compound	symmetry	case	functional	remark	calculated lowest direct bandgap [eV]	measured
zincblende SiC	-	+3% isotropic strain within the (111) plane	HISS	-	6.114	unstrained SiC (3C, F-43m): smallest direct gap 6.0 eV (298 K)
KRbAl2Se4	Pm	on the lattice of KRbAl2S4	evGW0@r2SCAN	-	5.023	-
Rb2Ca2SbBi	P4mm	-	HISS+SOC	-	1.599	-
MgHgS<sub>2</sub>	R3m	-	LMBJ	-	1.807	-
CaPbHf<sub>2</sub>O<sub>6</sub>	Imm2	+1% isotropic strain within the (100) plane	MVS	-	3.962	-
LaYV<sub>2</sub>O<sub>8</sub>	I-4	-1% isotropic strain within the (100) plane	DFT-HSE06	-	4.498	-
TiRuIrAl	F-43m	-	DFT-HSE06	-	1.027	-
InGa<sub>5</sub>Se<sub>5</sub>S	Cm	at p = 2 GPa	HSE06+D3(BJ)	-	1.797	-
Sr2Na2AsPO8	Amm2	-	AM05	-	3.831	-
CaWO<sub>4</sub>	P2/c	-	DD-RSH-CAM	-	6.362	-
KYLuF<sub>7</sub>	Amm2	-	AM05	-	6.371	-
Al<sub>5</sub>Sb<sub>3</sub>Se<sub>3</sub>	Pmm2	at the lattice parameters of Al<sub>5</sub>As<sub>3</sub>Se<sub>3</sub>	DFT-HSE06	-	0.878	-
BaYNO	P4/mmm	-	B1WC	doubtful	0.827	-
thortveitite (Sc<sub>2</sub>Si<sub>2</sub>O<sub>7</sub>)	C2/m	-2.4% isotropic strain within the (001) plane	DFT-HSE06	-	6.644	-
RaSnO<sub>3</sub>	Pm-3m	-	DFT-HSE06	-	2.229	-
sodium tin tribromide	#36	-	DFT-HSE06	-	3.178	-